* H at the Σ5 (001) twist grain boundary in fcc Cu, interstitial, 1.56 solute atoms per nm²: DFT-r2SCAN nearest-neighbor H-Cu distance (shortest) 1.71 Å, net atomic charge of the H solute from Bader analysis -0.26 e, change in grain boundary normal expansion with respect to the clean boundary 0.03 Å